CoPtAgAl [F-43m, cubic] by r2SCAN meta-GGA (remark: doubtful) => magnetic moment 0.4 μB/atom
Fe$_3$Cu$_3$Se$_4$ [Cm, monoclinic] by DFT (PBEsol) => magnetic moment 0.6 μB/atom